Computed values

With rev-vdW-DF2, we obtain for ordered In<sub>0.75</sub>Ga<sub>0.25</sub>Se (space group P3m1) (under biaxial strain of -0.5% in the (0001) plane) a lattice parameter along the a axis of 3.964 Å, a unit-cell parameter c of 16.79 Å, a ρ of 5.307 g/cm³, an average nearest-neighbor distance of 2.623 Å, a distance from indium to the closest atom in its first coordination shell of 2.636 Å and a maximum distance from In to its first-shell neighbors of 2.799 Å.

Calculations on Pb<sub>3</sub>Co<sub>2</sub>Si<sub>4</sub>O<sub>14</sub> (space group C2) with PBE+U yield a highest spin moment of any atom of 2.980 μB.